Calculated properties

With harmonic transition-state theory on optB88-vdW//rev-vdW-DF2, we obtain for SiH<sub>3</sub>SiH<sub>2</sub>SiH<sub>2</sub>* → SiH<sub>3</sub>SiH<sub>2</sub>* + SiH<sub>2</sub>* on HfSi(210) (Si-term., b < c < a) (remark: the same calculation in rev-vdW-DF2 missed its lab check on barriers; an adsorbate has partly split; the saddle has no imaginary mode on a rigid slab) a log10 k<sub>fwd</sub> (s⁻¹) at 200 °C of 10.5, a log10 k<sub>fwd</sub> (s⁻¹) at 300 °C of 11.0, a log10 k<sub>fwd</sub> (s⁻¹) at 400 °C of 11.3 and a log10(k<sub>rev</sub>/s⁻¹) at 300 °C, per site at unit coverages of 8.5.
With optB88-vdW//rev-vdW-DF2, we obtain for the reaction Ru(acac)2(CO)2* → Ru(acac)(CO)2* + acac* on Al-terminated RuAl(100) precovered with 14.9 Al per nm² (1.61 nm² cell, acac: acetylacetonate) (remark: the same calculation in rev-vdW-DF2 missed its lab check on clean surfaces' barriers; the layer is metastable; the clean surface was searched harder than the layer; DFT didn't follow the whole path; it binds differently on the clean surface) a difference in gas-referenced transition-state energy between the covered and clean surfaces (covered − clean) of 2.43 eV.
With r2SCAN, we obtain for Cu on In's site at the In core of the perfect 60° dislocation in InP (F-43m) (Burgers vector 1/2⟨110⟩, line along ⟨110⟩, glide plane (111), core structure: glide set, with a 5/7 ring and a single period, one defect per 16.7 Å of line) (remark: this method missed its lab check in Si) an E<sub>b</sub> to the dislocation (E<sub>b</sub> > 0 attractive), E<sub>F</sub> at midgap, q<sub>core</sub> = 0, q<sub>bulk</sub> = -2 of 1.14 eV, a segregation energy to the dislocation for charge state 0, sign chosen so that positive means attraction of 1.46 eV, a segregation energy to the dislocation for charge state -1, sign chosen so that positive means attraction of 0.94 eV and a segregation energy to the dislocation for charge state -2, sign chosen so that positive means attraction of 0.80 eV.
With PW6B95-D3(BJ)//ωB97X-D3(BJ), we obtain for the product complex of the gas-phase ligand exchange InHCl2 + AlH3 → InH2Cl + AlH2Cl (singlet) (remark: not checked against measurements) a ΔH_298 with respect to the isolated reactants of -193.0 kJ mol⁻¹.
Calculations on the reaction Co(OAc)<sub>3</sub>(g) → Co(OAc)<sub>2</sub>(g) + OAc(g) with B2GP-PLYP-D3(BJ)//ωB97X-D3(BJ) (remark: not checked against measurements) yield a bond dissociation energy at 0 K of 1.84 eV.
Calculations on the Ti-N bond-breaking reaction in wet etching of an oxidized titanium nitride surface (modeled as the cluster Ti(OH)<sub>3</sub>-NHTi(OH)<sub>3</sub>) by aqueous H<sub>2</sub>PO<sub>4</sub>⁻ (3 additional explicit waters, etchant concentration 1 mol/L, via initial coordination of the entering group to the metal) with r²SCAN-D4/SMD//B3LYP-D4 (remark: this method missed its lab check; includes the metal's uptake of water; the metal may hold too few waters; forms with a further bridge, which can be much lower, were left out) yield a relative Gibbs energy of the pre-reactive complex (25 °C, separated reactants as zero) of -37.6 kJ mol⁻¹, a G<sub>rel</sub> of the 1st TS (forming Ti–O bond, 25 °C, zero at separated reactants) of -20.3 kJ mol⁻¹, a ΔG(INT1) at 25 °C relative to separated reactants (scissile bond intact, incoming non-water ligand coordinated to the metal) of -80.0 kJ mol⁻¹, a Gibbs energy at 25 °C of the second transition state, where the titanium–oxygen bond forms, referenced to infinitely separated reactants of -49.8 kJ mol⁻¹, a relative Gibbs energy ΔG of INT2 (bond uncleaved, incoming non-water group bound to the metal, 25 °C, separated reactants as zero) of -72.1 kJ mol⁻¹ and a Gibbs free energy of TS3 (Ti-N bond cleavage) relative to the separated reactants at 25 °C of -51.7 kJ mol⁻¹.
Calculations on acid hydrolysis of the Si–C bond in the low-k organosilicate cluster model Si(OH)<sub>3</sub>-CH<sub>3</sub> by aqueous H<sub>3</sub>O⁺ (dissociative reaction path, 1 M etchant, 2 added explicit waters) with LC-ωPBE-D3(BJ)/SMD//B3LYP-D4 (remark: this method missed its lab check; probably too high, as the hydronium must stay beside the bond) yield an effective activation Gibbs energy at 25 °C (maximum rise above the lowest preceding minimum, reactants included) of 165.7 kJ mol⁻¹ and a log₁₀(k<sub>TST</sub>/s⁻¹) per bond (25 °C, [etchant] = 1 M) of -16.2.
Calculations on the Ga<sub>As</sub>-Si<sub>As</sub> associate in ZB GaAs (ground-state configuration in each charge state) with r2SCAN yield a lowest of the three principal elastic dipole components, charge -1, Fermi level pinned to the VBM (positive = lattice dilation) of -6.5 eV, an intermediate principal component of the defect elastic dipole in charge state -1, Fermi energy at the valence-band maximum, positive for a defect that expands the host of 5.2 eV and a largest principal value of the elastic dipole tensor in charge state -1 with the Fermi level at the VBM (positive for lattice expansion) of 6.1 eV.
With r²SCAN+rVV10 with HSE06 band edges, we obtain for a Fe<sub>Al</sub> center in ordered Ga<sub>0.5</sub>Al<sub>0.5</sub>Sb (P-4m2, #115) (atomically ordered alloy) (remark: this method missed its lab check) a highest stable charge q of 0.00 e and a lowest stable charge state q of -1 e.
With a mean-field microkinetic model on RPBE//rev-vdW-DF2 (worse than guessing on published processes), we obtain for the Ni<sub>2</sub>Al<sub>3</sub> film grown by thermal ALD from sequential Ni(CH<sub>2</sub>CHCH<sub>2</sub>)<sub>2</sub> and AlH(CH<sub>3</sub>)<sub>2</sub> exposures, in that order, on Al-terminated Ni<sub>2</sub>Al<sub>3</sub>(10-11) (doses: 10 Pa for 2 s then 100 Pa for 10 s, with 5 s purges) (remark: this model missed its lab check; growth from the precursor alone may be false; the precursor already loosens a ligand as it lands; the model has no sink for the precursor's carbon, so any that stays limits growth; the cycles deposit an excess of the co-reactant's metal, with solid C favoured; the co-reactant alone keeps depositing its own metal; not yet steady) a net growth per cycle (GPC) of Al at 300 °C of 3500 atoms/nm² and a net growth per cycle (GPC) of Ni at 300 °C of 0.00 atoms/nm².
Calculations on Mg-doped rock-salt SrO (1 Mg replacing Sr in 16 formula units) (stress-free R3m reference state, axes a<sub>pc</sub> ≤ b<sub>pc</sub> ≤ c<sub>pc</sub>, monodomain at 0 K, fixed-strain boundary conditions) with LDA (remark: the same calculation in r2SCAN+rVV10 missed its lab check) yield an average static dielectric constant of 17.9, an ε<sub>s</sub> along a of 17.9, a static ε<sub>r</sub> along b of 17.9 and a c-axis static dielectric constant of 17.9.
Calculations on Si-N cleavage by F⁻(aq) + NH<sub>4</sub>⁺(aq) in Si(NH<sub>2</sub>)(OH)<sub>2</sub>-N(SiH<sub>3</sub>)<sub>2</sub> (SiN cluster model) (1 M pre-complexed etchant, +3 explicit H2O, associative route, alternative to the lowest route found) with r²SCAN-D4/SMD//B3LYP-D4 (remark: this method missed its lab check; ωB97M-V's Si-N barriers are far below those from measured etch rates) yield an effective activation Gibbs energy at 25 °C (maximum rise above the lowest preceding minimum, reactants included) of 54.1 kJ mol⁻¹.